First-principles data

Calculations on the reaction Hf* + 4 F* + NH3(g) → Hf vacancy + HfF3(NH2)(g) + HF(g) at a top Hf atom (originally bonded to already come out onto the surface, 6.3 Å from its site, and has 6 F) on fluorinated monoclinic HfO2(-111), with 18.3 F per nm² (in a rebuilt form of the surface, 1.31 nm² cell) with ωB97M-V//r2SCAN+rVV10 (remark: r2SCAN+rVV10 missed its lab check on which materials etch; the surface has many rebuilt forms, and lower ones may exist; the surface is metastable, as it has a lower form) yield an energy change of the overall reaction per etched atom of 4.09 eV. Calculations on the etch reaction 1/2 In2O3(s) + 3 iPrOH(g) → In(OiPr)3(g) + 1.5 H2O(g) of solid In2O3 [Ia-3] with HSE06-D3(BJ)//r2SCAN+rVV10 (remark: only r2SCAN+rVV10 has a lab check's verdict) yield an energy change of the overall reaction per etched atom of 2.55 eV. Calculations on the reaction Y* + 3 F* + 3 HCl(g) → Y vacancy + YCl3(g) + 3 HF(g) at a top Y atom (originally bonded to 3 O and 3 F) on fluorinated bixbyite Y2O3(111), with 3.1 F per nm² (1.94 nm² cell) with ωB97M-V//r2SCAN+rVV10 (remark: r2SCAN+rVV10 missed its lab check on which materials etch) yield an energy change of the overall reaction per etched atom of 9.13 eV. Calculations on the reaction Ti* + 4 Hhfac(g) → Ti vacancy holding 4 H + Ti(hfac)4(g) at a top Ti atom (originally bonded to 5 O) on bare anatase TiO2(101) (A = 1.55 nm² per surface cell) with ωB97M-V//r2SCAN+rVV10 (remark: r2SCAN+rVV10 missed its lab check on which materials etch) yield an energy change of the overall reaction per etched atom of -1.40 eV. Calculations on the reaction Hf* + 4 F* + 3 HBr(g) → HfFBr3(g) + 3 HF(g) at the added Hf atom (originally bonded to 6 F) on HfF4(100) with an extra HfF4 formula unit (A = 1.52 nm² per surface cell) with HSE06-D3(BJ)//r2SCAN+rVV10 (remark: r2SCAN+rVV10 missed its lab check on which materials etch) yield an energy change of the overall reaction per etched atom of 2.01 eV. Calculations on the reaction Zn* + 2 F* + CH3CN(g) → Zn vacancy + ZnF2(CH3CN)(g) at a top Zn atom (originally bonded to 4 F and 1 O) on fluorine-passivated wurtzite ZnO(10-10) with 11.9 fluorine atoms per nm² (A = 1.34 nm² per surface cell) with rev-vdW-DF2//r2SCAN+rVV10 (remark: not checked against measurements; the surface is metastable, as it has a lower form) yield an energy change of the overall reaction per etched atom of 1.66 eV. With r2SCAN+rVV10, we obtain for the etch reaction CuCl2(s) + CH3OH(g) → CuCl(OCH3)(g) + HCl(g) of solid CuCl2 [C2/m] an energy change of the overall reaction per etched atom of 2.55 eV. Calculations on the reaction Li* + F* + Zn(C2H5)2(g) → Li vacancy + Li(C2H5)(g) + ZnF(C2H5)(g) at a top Li atom (originally bonded to 5 F) on LiF(100) (A = 1.18 nm² per surface cell) with rev-vdW-DF2//r2SCAN+rVV10 (remark: r2SCAN+rVV10 missed its lab check on which materials etch) yield an energy change of the overall reaction per etched atom of 5.32 eV. With HSE06-D3(BJ)//r2SCAN+rVV10, we obtain for the etch reaction ZrF4(s) + C2H6(g) → ZrF3(C2H5)(g) + HF(g) of bulk ZrF4 [C2/c] (remark: only r2SCAN+rVV10 has a lab check's verdict) an energy change of the overall reaction per etched atom of 4.61 eV. Calculations on the etch reaction CaF2(s) + 2 NH3(g) → CaF2(NH3)2(g) of bulk CaF2 [Fm-3m] with HSE06-D3(BJ)//r2SCAN+rVV10 (remark: only r2SCAN+rVV10 has a lab check's verdict) yield an energy change of the overall reaction per etched atom of 2.74 eV. With rev-vdW-DF2//r2SCAN+rVV10, we obtain for the etch reaction ScF3(s) + pyridine(g) → ScF3(py)(g) (py = pyridine) of solid ScF3 [Pm-3m] (remark: only r2SCAN+rVV10 has a lab check's verdict) an energy change of the overall reaction per etched atom of 1.73 eV. Calculations on the reaction Al* + 3 F* + SiH4(g) → Al vacancy + AlHF2(g) + SiH3F(g) at a top Al atom (originally bonded to 2 O and 2 F) on non-crystalline Al2O3 with 7.2 F atoms per square nanometre (A = 1.11 nm² per surface cell) with ωB97M-V//r2SCAN+rVV10 (remark: r2SCAN+rVV10 missed its lab check on which materials etch; one patch of a glass that a learned potential made; the surface is metastable, as it has a lower form) yield an energy change of the overall reaction per etched atom of 3.56 eV. Calculations on the reaction Al* + 3 F* + 3 HI(g) → Al vacancy + AlI3(g) + 3 HF(g) at a top Al atom (originally bonded to 4 F and 2 O) on AlOF in the amorphous phase (reconstructed surface, 1.39 nm² cell) with HSE06-D3(BJ)//r2SCAN+rVV10 (remark: r2SCAN+rVV10 missed its lab check on which materials etch; one site of one small amorphous model) yield an energy change of the overall reaction per etched atom of 5.83 eV. Calculations on the etch reaction Co(s) + 2 H(Me2amd)(g) → Co(Me2amd)2(g) + H2(g) (Me2amd = N,N'-dimethylacetamidinate) of crystalline Co [P63/mmc] with r2SCAN+rVV10 (remark: another spin state is close in energy) yield an energy change of the overall reaction per etched atom of 1.53 eV. With ωB97M-V//r2SCAN+rVV10, we obtain for the reaction Al* + 3 F* + 3 SiCl4(g) → Al vacancy + AlCl3(g) + 3 SiFCl3(g) at a top Al atom (originally bonded to 5 F) on α-AlF3 (11-20) (A = 1.39 nm² per surface cell) (remark: r2SCAN+rVV10 missed its lab check on which materials etch) an energy change of the overall reaction per etched atom of 3.15 eV. Calculations on the reaction Ga* + 3 F* + NMe3(g) → Ga vacancy + GaF3(NMe3)(g) at a top Ga atom (originally bonded to 3 F and 2 O) on fluorinated β-Ga2O3 (010) surface with an F coverage of 11.6 nm⁻² (A = 1.37 nm² per surface cell) with ωB97M-V//r2SCAN+rVV10 (remark: not checked against measurements; the surface is metastable, as it has a lower form) yield an energy change of the overall reaction per etched atom of 2.94 eV. Calculations on the reaction Zr* + 4 F* + 4 Zn(C2H5)2(g) → Zr vacancy + Zr(C2H5)4(g) + 4 ZnF(C2H5)(g) at a top Zr atom (originally bonded to 6 F) on β-ZrF4(100) (1.54 nm² cell) with rev-vdW-DF2//r2SCAN+rVV10 (remark: r2SCAN+rVV10 missed its lab check on which materials etch) yield an energy change of the overall reaction per etched atom of 7.59 eV. Calculations on the reaction Pb* + 2 F* + CH3OH(g) → Pb vacancy + PbF(OCH3)(g) + HF(g) at a top Pb atom (originally bonded to 7 F) on β-phase PbF2(111) (A = 1.35 nm² per surface cell) with r2SCAN+rVV10 (remark: this method missed its lab check on which materials etch; the vacancy's form may be peculiar to r2SCAN+rVV10) yield an energy change of the overall reaction per etched atom of 3.28 eV. With ωB97M-V//r2SCAN+rVV10, we obtain for the reaction Zn* + 2 F* + 2 HI(g) → Zn vacancy + ZnI2(g) + 2 HF(g) at a top Zn atom (originally bonded to 5 F) on ZnF2(110) (A = 1.65 nm² per surface cell) (remark: r2SCAN+rVV10 missed its lab check on which materials etch) an energy change of the overall reaction per etched atom of 1.97 eV. Calculations on the etch reaction CoCl2(s) + C2H6(g) → CoCl(C2H5)(g) + HCl(g) of bulk CoCl2 [R-3m] with ωB97M-V//r2SCAN+rVV10 (remark: only r2SCAN+rVV10 has a lab check's verdict; another spin state is close in energy) yield an energy change of the overall reaction per etched atom of 4.40 eV. With r2SCAN+rVV10, we obtain for the reaction Ag* + Cl* + CF3COOH(g) → Ag vacancy + Ag(CF3COO)(g) + HCl(g) at a top Ag atom (originally bonded to 4 Cl) on AgCl(100) (1.81 nm² cell) (remark: this method missed its lab check on which materials etch; the whole slab distorted, so it may not be the real surface) an energy change of the overall reaction per etched atom of 3.49 eV. Calculations on the etch reaction GaF3(s) + C2H6(g) → GaF2(C2H5)(g) + HF(g) of bulk GaF3 [R-3c] with RPBE//r2SCAN+rVV10 (remark: only r2SCAN+rVV10 has a lab check's verdict) yield an energy change of the overall reaction per etched atom of 1.69 eV. With RPBE//r2SCAN+rVV10, we obtain for the reaction Ru* + 2 HCl(g) + PMe3(g) → RuCl2(PMe3)(g) + H2(g) at the added Ru atom (originally bonded to 3 Ru) on Ru(0001) with an adatom (1.57 nm² cell) (remark: not checked against measurements; another spin state is close in energy; its electronic state is in doubt) an energy change of the overall reaction per etched atom of -0.67 eV. Calculations on the etch reaction Cu(s) + 2 CH3COOH(g) → Cu(CH3COO)2(g) + H2(g) of bulk Cu [Fm-3m] with rev-vdW-DF2//r2SCAN+rVV10 (remark: only r2SCAN+rVV10 has a lab check's verdict) yield an energy change of the overall reaction per etched atom of 1.64 eV. Calculations on the reaction Zn* + 2 Cl* + 2 PMe3(g) → Zn vacancy + ZnCl2(PMe3)2(g) at a top Zn atom (originally bonded to 4 Cl) on (100) surface of δ-ZnCl2 (A = 1.82 nm² per surface cell) with rev-vdW-DF2//r2SCAN+rVV10 (remark: not checked against measurements) yield an energy change of the overall reaction per etched atom of 0.32 eV. With HSE06-D3(BJ)//r2SCAN+rVV10, we obtain for the reaction Y* + 3 F* + 2 CH4(g) → Y vacancy + YF(CH3)2(g) + 2 HF(g) at a top Y atom (originally bonded to 8 F) on YF3(010) (A = 1.66 nm² per surface cell) (remark: r2SCAN+rVV10 missed its lab check on which materials etch) an energy change of the overall reaction per etched atom of 11.24 eV. With RPBE//r2SCAN+rVV10, we obtain for the etch reaction MnCl2(s) + pyridine(g) → MnCl2(py)(g) (py = pyridine) of bulk MnCl2 [R-3m] (remark: only r2SCAN+rVV10 has a lab check's verdict) an energy change of the overall reaction per etched atom of 0.00 eV. Calculations on the reaction La* + 3 F* + 3 HI(g) → La vacancy + LaI3(g) + 3 HF(g) at a top La atom (originally bonded to 9 F) on LaF3(0001) (A = 1.33 nm² per surface cell) with RPBE//r2SCAN+rVV10 (remark: r2SCAN+rVV10 missed its lab check on which materials etch) yield an energy change of the overall reaction per etched atom of 3.52 eV. With ωB97M-V//r2SCAN+rVV10, we obtain for the reaction Ba* + 2 F* + HI(g) → Ba vacancy + BaFI(g) + HF(g) at a top Ba atom (originally bonded to 7 F) on BaF2(111) (A = 1.48 nm² per surface cell) (remark: r2SCAN+rVV10 missed its lab check on which materials etch) an energy change of the overall reaction per etched atom of 5.70 eV. With rev-vdW-DF2//r2SCAN+rVV10, we obtain for the reaction Mo* + 3 HCOOH(g) → Mo(HCOO)3(g) + 1.5 H2(g) at the added Mo atom (originally bonded to 4 Mo) on adatom on Mo(110) (A = 1.75 nm² per surface cell) (remark: not checked against measurements) an energy change of the overall reaction per etched atom of 0.19 eV. Calculations on the reaction Ni* + 2 Cl* + 2 pyridine(g) → NiCl2(py)2(g) (py = pyridine) at the added Ni atom (originally bonded to 4 Cl) on NiCl2(10-14) with an extra NiCl2 formula unit (A = 1.44 nm² per surface cell) with ωB97M-V//r2SCAN+rVV10 (remark: not checked against measurements; a structure isn't fully relaxed; another spin state is close in energy) yield an energy change of the overall reaction per etched atom of -1.18 eV. With HSE06-D3(BJ)//r2SCAN+rVV10, we obtain for the reaction In* + 3 F* + HNMe2(g) → In vacancy + InF2(NMe2)(g) + HF(g) at a top In atom (originally bonded to 6 F) on InF3(01-12) (1.17 nm² cell) (remark: r2SCAN+rVV10 missed its lab check on which materials etch) an energy change of the overall reaction per etched atom of 5.18 eV.